DFT results

We ran HSE06 ΔSCF on r2SCAN geometries on an In atom (with a share of the trapped electrons; neighbours O at 2.09, 2.20, 2.37 and 2.59 Å; nearest metal Ga at 2.75 Å; 2.71 Å from the defect) at interstitial H (charge -1; as a hydroxyl; nearest metals Zn at 2.2 Å, In at 2.6 Å, Ga at 2.6 Å, In at 2.7 Å and In at 2.8 Å) in a-InGaZnO4 (cooling rate 3 K/ps) (remark: not checked against measurements; a learned potential made the glass; metals trap two of the electrons, and in HSE06 such forms are almost never as stable as charge +1; includes a lasting rearrangement of the glass; without the cell's charged background, about 0.2 eV higher per unit of positive charge) and found that its In 3d chemical shift in binding energy, referenced to the average of all In sites in the defect-free film is -0.48 eV. When N on the O site complexed with F on the O site in bixbyite indium(III) oxide (charge +1, spin 1/2, about C1 symmetry, nucleus: F with 4 In at 2.28 to 2.37 Å, part of the defect, 2.72 Å from the atom with the most spin) is calculated with HSE (remark: in a test radical the isotropic part was over 25% off the all-electron value), the isotropic part of the fluorine-19 hyperfine coupling is 38.7 MHz and the ¹⁹F axial hyperfine parameter (A∥ − a_iso)/2 is 23.7 MHz.